A sheet of Ga was studied in WC (remark: doubtful), where its density of states within about 0.4 eV of the Fermi level equals 0.377 states/eV per atom.
Within GGA-PBEsol, trigonal Ta₂Mo₄CN₅ [P3m1] ((0001)-plane biaxial strain: +2%) is found to have a density of states within about 0.4 eV of the Fermi level of 0.414 states/eV per atom.
Within LDA, trigonal NiSiN₂ [P3m1] is found to have a density of states within about 0.4 eV of the Fermi level of 0.528 states/eV per atom.
Within LAK, orthorhombic AuAg₉In₂ [Cmmm] is found to have a density of states within about 0.4 eV of the Fermi level of 0.294 states/eV per atom.
tetragonal WNbO₄ [P-42₁m] was studied in GGA-PBEsol, where its density of states within about 0.4 eV of the Fermi level equals 0.378 states/eV per atom.
hexagonal YMn₃Nb₃Ge₆ [P6mm] was studied in r²SCAN, where its density of states within about 0.4 eV of the Fermi level equals 0.530 states/eV per atom, its spin polarisation near the Fermi level equals -28.27 % and its largest spin moment on one atom equals 3.568 μB.
MnNi2Sb [P42/mmc] was studied in GGA-PBEsol (remark: not the ground state), where its density of states within about 0.4 eV of the Fermi level equals 0.600 states/eV per atom, its spin polarisation near the Fermi level equals -10.19 % and its largest spin moment on one atom equals 3.563 μB.
trigonal AuCu₅Sn₆ [P-3m1] was studied in r2SCAN+rVV10, where its density of states within about 0.4 eV of the Fermi level equals 0.306 states/eV per atom.
Within GGA-PBEsol, trigonal GeSi₁₄C [P3m1] (+1.6% [11-20] uniaxial strain, lateral dimensions fixed) is found to have a density of states within about 0.4 eV of the Fermi level of 0.078 states/eV per atom, an energy relative to the unstrained cell of 2.367 meV/atom and a uniaxial stress, positive in tension of 2.564 GPa.
orthorhombic Ta₃CN₂ [Amm2] (uniaxial [010] strain of +1.5%) was studied in GGA-PBEsol, where its density of states within about 0.4 eV of the Fermi level equals 0.230 states/eV per atom, its energy relative to the unstrained cell equals 3.050 meV/atom and its uniaxial stress, positive in tension equals 6.048 GPa.
trigonal Re₂SSe₃ [P-3m1] was studied in PBE+D3(BJ), where its density of states within about 0.4 eV of the Fermi level equals 0.666 states/eV per atom, its shear modulus (Hill average) equals 36.55 GPa, its Young's modulus (Hill average) equals 89.04 GPa, its elastic constant C11 equals 140.0 GPa, its elastic constant C12 equals -0.32 GPa and its elastic constant C13 equals 32.85 GPa.
monoclinic WReSe₄ [P2₁/m] was studied in PBE+D3(BJ), where its density of states within about 0.4 eV of the Fermi level equals 0.321 states/eV per atom.